With DFT (PBEsol), we obtain for Cu3Au-type Pt3Sn a compression modulus of 233 GPa.